According to r2SCAN, magnesium at the coincidence-lattice interface between the (001) faces of Cu and TiN (one solute atom per 0.83 nm², matched at 13:9 surface cells, rotated by 33.7°, TiN strained by 1.5% and 1.5%) (remark: not checked against measurements; an idealized interface, with no sites tried inside the TiN) has a fracture-surface segregation energy of a solute in Cu, from a bulk substitutional site to the Cu fracture surface, negative if bound of -0.85 eV.
At the r2SCAN level, magnesium segregated at the Cu(111)∥C-terminated 3C-SiC(-1-1-1) coincidence interface (one solute atom per 0.72 nm², matched at 13:9 surface cells, rotated by 13.9°, SiC strained by -1.4% and -1.4%) (remark: not checked against measurements; an idealized interface, with no sites tried inside the SiC; includes a transfer of charge that parted faces wouldn't have) shows a fracture-surface segregation energy of a solute from a substitutional site in bulk Cu to the SiC fracture surface, negative if bound of -2.06 eV.
At the r2SCAN level, Ga at the coincidence interface of Cu(111) with O-terminated α-quartz SiO2(0001) (one solute atom per 0.66 nm², matched at 4:1 surface cells, rotated by 0°, SiO2 strained by 2.8% and 2.8%) (remark: not checked against measurements; an idealized interface, with no sites tried inside the SiO2; the conductor would break within itself first; the bare oxygen-rich face may have a lower form) shows a fracture-surface segregation energy of a solute in Cu, from a bulk substitutional site to the Cu fracture surface, negative if bound of -0.55 eV.
At the r2SCAN level, Co segregated to the coincidence interface between Cu(111) and Al-terminated wurtzite AlN(0001) (one solute atom per 0.72 nm², matched at 13:9 surface cells, rotated by 13.9°, AlN strained by -2.2% and -2.2%) (remark: not checked against measurements; an idealized interface, with no sites tried inside the AlN; the host has moments that may be an artifact; the conductor would break within itself first) shows a fracture-surface segregation energy of a solute in Cu, from a bulk substitutional site to the Cu fracture surface, negative if bound of 0.01 eV.